Computed values

- [Hg(C2H3N3)2(H2O)3]²⁺(aq), square pyramidal, singlet, ligand bound by 2 ring N, protonated at ring N ×2; ligand, in any protonation state: 1,2,4-triazole: B3LYP-D4/C-PCM with 12 explicit outer waters Hg–N(ligand ring) bond length (mean) 2.116 Å, Hg–water bond distance (avg.) 2.636 Å, number of hydrogen bonds donated to outer-sphere water molecules 8, number of hydrogen bonds accepted from outer-sphere water molecules 3